Simulation summary

| compound | case | method | remark | result |
|---|---|---|---|---|
| vitreous SnO2 | reaction Sn-O + HF → Sn-F + H-O of one molecule with one Sn-O bond, single 1.93 Å bond picked for low TS energy, attacked Sn 5-fold coordinated by O, leaving O 2-fold coordinated by Sn, bond angle at that O 141° | r2SCAN+rVV10 | this method missed its lab check on reaction energies; a learned potential made the glass; other bonds change too; the search is unsure in glasses with a metal; the molecule falls apart with no barrier; the attacked bond doesn't fully break | free energy of reaction (each gas at 1 bar, 25 °C) -1.13 eV; free energy of reaction (each gas at 1 bar, 400 °C) -0.51 eV; free energy of reaction (each gas at 1 bar, 900 °C) 0.29 eV |
| Si36O75H6 model of amorphous SiO2 with a 1:6 OH-to-Si ratio | reaction Si-O + HCl → Si-Cl + H-O of one molecule with one Si-O bond, one representative site, d(Si–O) = 1.59 Å, ∠Si–O–Si = 172°, attacked Si bound to 4 O, leaving O to 2 Si | r2SCAN+rVV10 | this method missed its lab check on reaction energies; the glass is a bond-switching model; the attacked bond doesn't fully break | free energy of reaction (each gas at 1 bar, 25 °C) 1.67 eV; free energy of reaction (each gas at 1 bar, 400 °C) 2.27 eV; free energy of reaction (each gas at 1 bar, 900 °C) 3.04 eV |
| BPSG with an atomic ratio B:P:Si = 3:2:14 (modeled as Si28B6P4O75) | reaction P-O + H2 → P-H + H-O of one molecule with one P-O bond, at one 1.58 Å bond chosen for a low-energy saddle point, where the P under attack has 4 O neighbours and the leaving O has 1 P and 1 Si, its other bond lying at 122° to this one | r2SCAN+rVV10 | this method missed its lab check on reaction energies; the glass is a bond-switching model; includes a settling of the glass itself | free energy of reaction (each gas at 1 bar, 25 °C) 0.60 eV; free energy of reaction (each gas at 1 bar, 400 °C) 1.09 eV; free energy of reaction (each gas at 1 bar, 900 °C) 1.75 eV |
| organosilicate glass (SiCOH) with two methyl groups to three Si (modelled as Si27C18O45H54) | reaction Si-O + H2 → Si-H + H-O of one molecule with one Si-O bond, at one 1.63 Å bond picked for a low transition state, with the attacked Si bonded to 3 O and 1 C, and the leaving O to 2 Si at an angle of 134° to the bond | r2SCAN+rVV10 | this method missed its lab check on reaction energies; the glass is a bond-switching model | free energy of reaction (each gas at 1 bar, 25 °C) 1.75 eV; free energy of reaction (each gas at 1 bar, 400 °C) 2.21 eV; free energy of reaction (each gas at 1 bar, 900 °C) 2.83 eV |
| vitreous Si2N2O | reaction Si-O + H2O → Si-OH + H-O of one molecule with one Si-O bond, scission of a representative 1.64 Å bond, with 1 O and 3 N around the attacked silicon and 2 Si subtending 114° at the leaving oxygen | r2SCAN+rVV10 | this method missed its lab check on reaction energies; a learned potential made the glass; other bonds change too; the attacked bond doesn't fully break | free energy of reaction (each gas at 1 bar, 25 °C) 1.80 eV; free energy of reaction (each gas at 1 bar, 400 °C) 2.46 eV; free energy of reaction (each gas at 1 bar, 900 °C) 3.32 eV |
| hydrogenated amorphous silicon nitride (SiN:H) with 20% H (modelled as Si44N62H26) | reaction Si-N + H2 → Si-H + H-N of one molecule with one Si-N bond, at one 1.75 Å bond picked for a low transition state, with the attacked Si bonded to 4 N, and the leaving N to 3 Si at angles of 116° and 133° to the bond | r2SCAN+rVV10 | this method missed its lab check on reaction energies; the glass is a bond-switching model; the attacked bond doesn't fully break | free energy of reaction (each gas at 1 bar, 25 °C) 0.28 eV; free energy of reaction (each gas at 1 bar, 400 °C) 0.79 eV; free energy of reaction (each gas at 1 bar, 900 °C) 1.48 eV |
| vitreous Al2O3 | reaction Al-O + HCl → Al-Cl + H-O of one molecule with one Al-O bond, attack at the Al of one AlO5 unit, 1.77 Å bond taken as typical, leaving O shared by 3 Al at 130° and 134° to this bond | r2SCAN+rVV10 | this method missed its lab check on reaction energies; a learned potential made the glass; other bonds change too; the search is unsure in glasses with a metal; the molecule falls apart with no barrier; the attacked bond doesn't fully break; counted from a lower form of the glass | free energy of reaction (each gas at 1 bar, 25 °C) 2.78 eV; free energy of reaction (each gas at 1 bar, 400 °C) 3.41 eV; free energy of reaction (each gas at 1 bar, 900 °C) 4.24 eV |
| H-containing amorphous SiBCN (8 at.% H, simulated as Si28B24N54C8H10) | reaction Si-C + H2 → Si-H + H-C of one molecule with one Si-C bond, a single typical 1.9 Å bond between the attacked Si (bound to 3 N, 1 C) and the leaving C (bound to 2 B, 2 Si, angles to the bond 99°, 107°, 119°) | r2SCAN+rVV10 | this method missed its lab check on reaction energies; the glass is a bond-switching model; this glass's gap and easiest reactions may be those of defects | free energy of reaction (each gas at 1 bar, 25 °C) 1.24 eV; free energy of reaction (each gas at 1 bar, 400 °C) 1.75 eV; free energy of reaction (each gas at 1 bar, 900 °C) 2.44 eV |
| a-SiCN:H with 39 at.% H (modeled as Si36N22C28H54) | reaction Si-CH3 + HCl → Si-Cl + CH4 of one molecule with one Si-CH3 bond, at one 1.87 Å bond picked for a low transition state and for a low product, with the attacked Si bonded to 2 N and 2 C, and the leaving C to 3 H and 1 Si at angles of 110°, 111° and 113° to the bond | r2SCAN+rVV10 | this method missed its lab check on reaction energies; the glass is a bond-switching model | free energy of reaction (each gas at 1 bar, with the by-product removed to the gas, 25 °C) -1.23 eV; free energy of reaction (each gas at 1 bar, with the by-product removed to the gas, 400 °C) -1.19 eV; free energy of reaction (each gas at 1 bar, with the by-product removed to the gas, 900 °C) -1.10 eV |
| amorphous SiOₓ with x = 1.5 (modelled as Si44O66) | reaction Si-O + HF → Si-F + H-O of one molecule with one Si-O bond, at one 1.65 Å bond picked for a low product, with the attacked Si bonded to 2 O and 2 Si, and the leaving O to 2 Si at an angle of 153° to the bond | r2SCAN+rVV10 | this method missed its lab check on reaction energies; the glass is a bond-switching model | free energy of reaction (each gas at 1 bar, 25 °C) -0.21 eV; free energy of reaction (each gas at 1 bar, 400 °C) 0.32 eV; free energy of reaction (each gas at 1 bar, 900 °C) 1.00 eV |
| SiOₓ (amorphous, x = 1.75, cell formula Si40O70) | reaction Si-O + NH3 → Si-NH2 + H-O of one molecule with one Si-O bond, one representative site, d(Si–O) = 1.61 Å, ∠Si–O–Si = 142°, attacked Si bound to 4 O, leaving O to 2 Si | r2SCAN+rVV10 | this method missed its lab check on reaction energies; the glass is a bond-switching model | free energy of reaction (each gas at 1 bar, 25 °C) 1.63 eV; free energy of reaction (each gas at 1 bar, 400 °C) 2.24 eV; free energy of reaction (each gas at 1 bar, 900 °C) 3.00 eV |
| hybrid organosilica glass (SiCOH) with CH2 substituted for one in four bridging oxygens (simulation cell Si32C16O48H32) | reaction Si-O + NH3 → Si-NH2 + H-O of one molecule with one Si-O bond, single 1.62 Å bond picked for low TS energy, attacked Si 4-fold coordinated by O, leaving O 2-fold coordinated by Si, bond angle at that O 162° | r2SCAN+rVV10 | this method missed its lab check on reaction energies; the glass is a bond-switching model | free energy of reaction (each gas at 1 bar, 25 °C) 0.69 eV; free energy of reaction (each gas at 1 bar, 400 °C) 1.29 eV; free energy of reaction (each gas at 1 bar, 900 °C) 2.03 eV |
| amorphous SiO2 of ordinary density, built by bond switching | reaction Si-O + H2O → Si-OH + H-O of one molecule with one Si-O bond, at one 1.62 Å bond picked as typical, with the attacked Si bonded to 4 O, and the leaving O to 2 Si at an angle of 157° to the bond | r2SCAN+rVV10 | this method missed its lab check on reaction energies; the glass is a bond-switching model | free energy of reaction (each gas at 1 bar, 25 °C) 1.08 eV; free energy of reaction (each gas at 1 bar, 400 °C) 1.71 eV; free energy of reaction (each gas at 1 bar, 900 °C) 2.52 eV |
| amorphous SiOCN with 11% H (modelled as Si40O40N18C10H14) | reaction Si-O + H2O → Si-OH + H-O of one molecule with one Si-O bond, at one 1.67 Å bond picked for a low product, with the attacked Si bonded to 3 O and 1 C, and the leaving O to 2 Si at an angle of 172° to the bond | r2SCAN+rVV10 | this method missed its lab check on reaction energies; the glass is a bond-switching model | free energy of reaction (each gas at 1 bar, 25 °C) -0.58 eV; free energy of reaction (each gas at 1 bar, 400 °C) 0.06 eV; free energy of reaction (each gas at 1 bar, 900 °C) 0.87 eV |
| silicon (amorphous, hydrogenated, 10 at.% H, cell formula H12Si108) | reaction Si-H + H2O → Si-OH + H2 of one molecule with one Si-H bond, at one 1.5 Å bond picked for a low product, with the attacked Si bonded to 1 H and 3 Si, and the leaving H to 1 Si | r2SCAN+rVV10 | this method missed its lab check on reaction energies; a learned potential made the glass; some cells of the glass have a lower form | free energy of reaction (each gas at 1 bar, with the by-product removed to the gas, 25 °C) -0.74 eV; free energy of reaction (each gas at 1 bar, with the by-product removed to the gas, 400 °C) -0.67 eV; free energy of reaction (each gas at 1 bar, with the by-product removed to the gas, 900 °C) -0.61 eV |
| amorphous phosphosilicate with a 1:8 phosphorus-to-silicon atom ratio (represented by Si32P4O74) | reaction Si-O + HBr → Si-Br + H-O of one molecule with one Si-O bond, one representative site, d(Si–O) = 1.61 Å, ∠Si–O–Si = 158°, attacked Si bound to 4 O, leaving O to 2 Si | r2SCAN+rVV10 | this method missed its lab check on reaction energies; the glass is a bond-switching model | free energy of reaction (each gas at 1 bar, 25 °C) 1.25 eV; free energy of reaction (each gas at 1 bar, 400 °C) 1.82 eV; free energy of reaction (each gas at 1 bar, 900 °C) 2.55 eV |
| hydrogenated amorphous SiC with 42 atomic percent hydrogen (simulated as Si40C44H60) | reaction Si-CH3 + HF → Si-F + CH4 of one molecule with one Si-CH3 bond, for one 1.85 Å bond chosen for a low-energy transition state, attacked Si bonded to 4 C, leaving C bonded to 3 H and 1 Si at 105°, 111° and 116° to that bond | r2SCAN+rVV10 | this method missed its lab check on reaction energies; the glass is a bond-switching model | free energy of reaction (each gas at 1 bar, with the by-product removed to the gas, 25 °C) -1.83 eV; free energy of reaction (each gas at 1 bar, with the by-product removed to the gas, 400 °C) -1.83 eV; free energy of reaction (each gas at 1 bar, with the by-product removed to the gas, 900 °C) -1.80 eV |
| carbon-doped oxide (SiCOH) with one CH3 for every three Si (amorphous Si30C10O55H30 model) | reaction Si-CH3 + NH3 → Si-NH2 + CH4 of one molecule with one Si-CH3 bond, a single typical 1.83 Å bond between the attacked Si (bound to 3 O, 1 C) and the leaving C (bound to 3 H, 1 Si, angles to the bond 110°, 111°, 111°) | r2SCAN+rVV10 | this method missed its lab check on reaction energies; the glass is a bond-switching model | free energy of reaction (each gas at 1 bar, with the by-product removed to the gas, 25 °C) -0.65 eV; free energy of reaction (each gas at 1 bar, with the by-product removed to the gas, 400 °C) -0.64 eV; free energy of reaction (each gas at 1 bar, with the by-product removed to the gas, 900 °C) -0.62 eV |
| vitreous Hf2Si2O5N2 | reaction Si-N + HF → Si-F + H-N of one molecule with one Si-N bond, at one 1.78 Å bond picked for a low transition state and for a low product, with the attacked Si bonded to 3 O and 1 N, and the leaving N to 3 Si at angles of 116° and 120° to the bond | r2SCAN+rVV10 | this method missed its lab check on reaction energies; a learned potential made the glass; the search is unsure in glasses with a metal; the molecule splits at another bond first | free energy of reaction (each gas at 1 bar, 25 °C) -2.06 eV; free energy of reaction (each gas at 1 bar, 400 °C) -1.47 eV; free energy of reaction (each gas at 1 bar, 900 °C) -0.71 eV |
| amorphous HfO2 | reaction Hf-O + H2O → Hf-OH + H-O of one molecule with one Hf-O bond, at one 2.21 Å bond picked as typical, with the attacked Hf bonded to 6 O, and the leaving O to 4 Hf at angles of 92°, 97° and 121° to the bond | r2SCAN+rVV10 | this method missed its lab check on reaction energies; a learned potential made the glass; other bonds change too; the search is unsure in glasses with a metal | free energy of reaction (each gas at 1 bar, 25 °C) 1.60 eV; free energy of reaction (each gas at 1 bar, 400 °C) 2.29 eV; free energy of reaction (each gas at 1 bar, 900 °C) 3.18 eV |
| fluorosilicate glass (SiOF) with 7% F (modelled as Si36F8O68) | reaction Si-O + NH3 → Si-NH2 + H-O of one molecule with one Si-O bond, at one 1.62 Å bond picked as typical, with the attacked Si bonded to 4 O, and the leaving O to 2 Si at an angle of 141° to the bond | r2SCAN+rVV10 | this method missed its lab check on reaction energies; the glass is a bond-switching model | free energy of reaction (each gas at 1 bar, 25 °C) 1.24 eV; free energy of reaction (each gas at 1 bar, 400 °C) 1.84 eV; free energy of reaction (each gas at 1 bar, 900 °C) 2.60 eV |
| amorphous silicon oxycarbide with 9% C and no H (modelled as Si42C10O64) | reaction Si-O + HCl → Si-Cl + H-O of one molecule with one Si-O bond, at one 1.63 Å bond picked as typical, with the attacked Si bonded to 4 O, and the leaving O to 2 Si at an angle of 134° to the bond | r2SCAN+rVV10 | this method missed its lab check on reaction energies; the glass is a bond-switching model; the attacked bond doesn't fully break | free energy of reaction (each gas at 1 bar, 25 °C) 1.61 eV; free energy of reaction (each gas at 1 bar, 400 °C) 2.20 eV; free energy of reaction (each gas at 1 bar, 900 °C) 2.95 eV |
| amorphous Zn2SiO4 | reaction Zn-O + H2O → Zn-OH + H-O of one molecule with one Zn-O bond, at one 2.07 Å bond picked as typical, with the attacked Zn bonded to 5 O, and the leaving O to 1 Si and 3 Zn at angles of 96°, 117° and 121° to the bond | r2SCAN+rVV10 | this method missed its lab check on reaction energies; a learned potential made the glass; other bonds change too; the search is unsure in glasses with a metal | free energy of reaction (each gas at 1 bar, 25 °C) 0.75 eV; free energy of reaction (each gas at 1 bar, 400 °C) 1.41 eV; free energy of reaction (each gas at 1 bar, 900 °C) 2.25 eV |
| amorphous HfAl2O5 | reaction Hf-O + HF → Hf-F + H-O of one molecule with one Hf-O bond, at one 2.07 Å bond picked for a low product, with the attacked Hf bonded to 7 O, and the leaving O to 2 Al and 1 Hf at angles of 103° and 104° to the bond | r2SCAN+rVV10 | this method missed its lab check on reaction energies; a learned potential made the glass; other bonds change too; the search is unsure in glasses with a metal; the molecule splits at another bond first; the attacked bond doesn't fully break | free energy of reaction (each gas at 1 bar, 25 °C) -0.93 eV; free energy of reaction (each gas at 1 bar, 400 °C) -0.37 eV; free energy of reaction (each gas at 1 bar, 900 °C) 0.37 eV |
| vitreous ZrO2 | reaction Zr-O + HCl → Zr-Cl + H-O of one molecule with one Zr-O bond, attack at the Zr of one ZrO7 unit, 2.05 Å bond taken as typical, leaving O shared by 3 Zr at 98° and 140° to this bond | r2SCAN+rVV10 | this method missed its lab check on reaction energies; a learned potential made the glass; other bonds change too; the search is unsure in glasses with a metal; the molecule falls apart with no barrier; the attacked bond doesn't fully break; includes a lasting rearrangement of the glass | free energy of reaction (each gas at 1 bar, 25 °C) 1.87 eV; free energy of reaction (each gas at 1 bar, 400 °C) 2.49 eV; free energy of reaction (each gas at 1 bar, 900 °C) 3.30 eV |
| amorphous Si4O5N2 | reaction Si-O + HF → Si-F + H-O of one molecule with one Si-O bond, at one 1.64 Å bond picked for a low transition state, with the attacked Si bonded to 3 O and 1 N, and the leaving O to 2 Si at an angle of 94° to the bond | r2SCAN+rVV10 | this method missed its lab check on reaction energies; a learned potential made the glass | free energy of reaction (each gas at 1 bar, 25 °C) -0.73 eV; free energy of reaction (each gas at 1 bar, 400 °C) -0.17 eV; free energy of reaction (each gas at 1 bar, 900 °C) 0.55 eV |
| a-SiCN:H with 21 at.% H (modeled as Si46N32C26H28) | reaction Si-N + NH3 → Si-NH2 + H-N of one molecule with one Si-N bond, at one 1.79 Å bond picked for a low transition state and for a low product, with the attacked Si bonded to 1 H and 3 N, and the leaving N to 3 Si at angles of 89° and 120° to the bond | r2SCAN+rVV10 | this method missed its lab check on reaction energies; the glass is a bond-switching model; this glass's gap and easiest reactions may be those of defects; the molecule falls apart with next to no barrier | free energy of reaction (each gas at 1 bar, 25 °C) -0.63 eV; free energy of reaction (each gas at 1 bar, 400 °C) -0.02 eV; free energy of reaction (each gas at 1 bar, 900 °C) 0.74 eV |
| amorphous LaAlO3 | reaction La-O + H2O → La-OH + H-O of one molecule with one La-O bond, at one 2.67 Å bond picked as typical, with the attacked La bonded to 7 O, and the leaving O to 1 Al and 3 La at angles of 100°, 102° and 103° to the bond | r2SCAN+rVV10 | this method missed its lab check on reaction energies; a learned potential made the glass; other bonds change too; the search is unsure in glasses with a metal; the molecule falls apart with no barrier; includes a lasting rearrangement of the glass | free energy of reaction (each gas at 1 bar, 25 °C) 0.25 eV; free energy of reaction (each gas at 1 bar, 400 °C) 0.93 eV; free energy of reaction (each gas at 1 bar, 900 °C) 1.81 eV |
| vitreous InGaZnO4 | reaction Zn-O + H2O → Zn-OH + H-O of one molecule with one Zn-O bond, one site chosen for a low-lying TS, bond length 1.97 Å, attacked Zn neighbors: 4 O, leaving O neighbors: 2 Zn + 2 In, angles to the bond: 84°, 113°, 166° | r2SCAN+rVV10 | this method missed its lab check on reaction energies; a learned potential made the glass; other bonds change too; the search is unsure in glasses with a metal; the attacked bond doesn't fully break | free energy of reaction (each gas at 1 bar, 25 °C) 0.09 eV; free energy of reaction (each gas at 1 bar, 400 °C) 0.72 eV; free energy of reaction (each gas at 1 bar, 900 °C) 1.53 eV |
| amorphous La2Si2O7 | reaction Si-O + H2O → Si-OH + H-O of one molecule with one Si-O bond, at one 1.64 Å bond picked as typical, with the attacked Si bonded to 4 O, and the leaving O to 1 Si and 2 La at angles of 95° and 118° to the bond | r2SCAN+rVV10 | this method missed its lab check on reaction energies; a learned potential made the glass; other bonds change too; the search is unsure in glasses with a metal | free energy of reaction (each gas at 1 bar, 25 °C) 0.54 eV; free energy of reaction (each gas at 1 bar, 400 °C) 1.16 eV; free energy of reaction (each gas at 1 bar, 900 °C) 1.95 eV |
| vitreous TiO2 | reaction Ti-O + H2O → Ti-OH + H-O of one molecule with one Ti-O bond, attack at the Ti of one TiO6 unit, 1.92 Å bond taken as typical, leaving O shared by 3 Ti at 97° and 155° to this bond | r2SCAN+rVV10 | this method missed its lab check on reaction energies; a learned potential made the glass; other bonds change too; the search is unsure in glasses with a metal; the attacked bond doesn't fully break | free energy of reaction (each gas at 1 bar, 25 °C) 0.88 eV; free energy of reaction (each gas at 1 bar, 400 °C) 1.54 eV; free energy of reaction (each gas at 1 bar, 900 °C) 2.38 eV |
| organosilicate glass (SiCOH) with CH3/Si = 1 (Si22C22O33H66 model) | reaction Si-O + H2 → Si-H + H-O of one molecule with one Si-O bond, scission of a representative 1.63 Å bond, with 3 O and 1 C around the attacked silicon and 2 Si subtending 133° at the leaving oxygen | r2SCAN+rVV10 | this method missed its lab check on reaction energies; the glass is a bond-switching model | free energy of reaction (each gas at 1 bar, 25 °C) 1.74 eV; free energy of reaction (each gas at 1 bar, 400 °C) 2.21 eV; free energy of reaction (each gas at 1 bar, 900 °C) 2.82 eV |